Computed values

Ca3SbBr3 (Pm-3m, cubic) / WC / hole mass (harmonic mean over directions) 0.325 m_e
SrYAu2Zn2 (C2/m, monoclinic) / r²SCAN / volume 22.9 Å³ per atom